Simulation summary

Crystal	Space group	Theory	Formation energy per atom [eV per atom]
Sr3Sc2Cu2O5S2	I4/mmm	r2SCAN	-2.67
TiPt$_{3}$	I4/mmm, No. 139	PBEsol	-0.84
Ca$_{2}$Au	I4/mmm, No. 139	LDA	-0.58
RbNa$_{2}$Sc$_{3}$Te$_{6}$	Cm, No. 8	PBEsol	-1.17